Compound & Symmetry & System & Functional & Calculated band gap [eV] \\
\hline
tetragonal Mg$_{5}$PdZn & No. 123 & - & HSE06 & 0.00 \\
rhombohedral MoGeO$_{2}$ & No. 166 & ε_[11$\bar{2}$0] = -2%, uniaxial & HSE06 & 0.00 \\
monoclinic Mg$_{3}$Te$_{2}$S & No. 9 & - & HSE06 & 3.17 \\
triclinic Ge$_{3}$Se$_{4}$O$_{2}$ & No. 1 & (010)-plane biaxial strain: +1.2% & HSE06 & 2.20 \\
Ca4CoCuAg2N2 & I4/mmm & on the lattice of Sr4CoCuAg2N2 & r²SCAN & 0.00 \\
rhombohedral Ge$_{9}$C & No. 160 & - & r2SCAN+rVV10 & 0.00 \\
trigonal Cs$_{3}$HF$_{2}$ & No. 164 & - & HISS & 4.66 \\
cubic NiIn$_{4}$ & No. 221 & - & HSE06 & 0.00 \\